Simulation summary

At the RPBE//r²SCAN+rVV10 level, the reaction Zr* + 4 F* + 2 CH3SH(g) → Zr vacancy + ZrF2(SCH3)2(g) + 2 HF(g) at a top Zr atom (originally bonded to 6 F; already out on the surface, 6.4 Å from its lattice site) on F-terminated m-ZrO2(-111) (18.0 F nm⁻²) (rebuilt surface structure, A_cell = 1.33 nm²) (remark: r2SCAN+rVV10 missed its lab check on which materials etch; the surface has many rebuilt forms, and lower ones may exist; the surface is metastable, as it has a lower form) shows an overall reaction energy, normalised to the number of atoms removed of 2.93 eV.

At the ωB97M-V//r²SCAN+rVV10 level, the reaction Al* + 3 F* + 3 NH3(g) → Al vacancy + Al(NH2)3(g) + 3 HF(g) at a top Al atom (originally bonded to 6 F) on sixfold-coordinated site on the α-AlF3 (01-12) surface (A = 1.92 nm² per surface cell) (remark: r2SCAN+rVV10 missed its lab check on which materials etch) shows an overall reaction energy, normalised to the number of atoms removed of 8.46 eV.